Calculated properties

Compound & Symmetry & Case & Method & Remark & Result \\
\hline
4H-SiC & P63mc & Ti on Si's site next to a vacancy of Si, 4H polytype, charge -3, spin 1/2, on the hexagonal site of Si and the quasi-cubic site of Si, about C1 symmetry, nucleus: C with 4 Si at 1.88 to 1.91 Å, 2.91 Å from the atom with the most spin & PBEsol on HSE06 geometries & - & A$_{iso}$(¹³C) 10.7 MHz; anisotropic ¹³C HFC A$_{aniso}$ (A∥ = A$_{iso}$ + 2A_aniso) 5.67 MHz; N↑ − N↓ in the atom's Voronoi cell 0.050 electrons \\
cubic diamond (C) & - & substitutional F (F$_{C}$), charge -2, spin 1/2, about Cs symmetry, nucleus: C with 4 C at 1.46 to 1.55 Å, 1.46 Å from the atom with the most spin & r²SCAN on HSE06 geometries & in a test radical the isotropic part was over 25% off the all-electron value & A$_{iso}$(¹³C) -25.5 MHz; anisotropic ¹³C HFC A$_{aniso}$ (A∥ = A$_{iso}$ + 2A_aniso) 1.12 MHz \\